Computed values

formula & symmetry & method & largest local d moment surviving at long times in the paramagnet [μ_B] & largest unscreened (instantaneous) d-shell local moment [μ_B] & quasiparticle mass renormalization \\
\hline
Ti6Al2C & Fm-3m & PBEsol+DMFT & 0.261 & 1.636 & 1.218 \\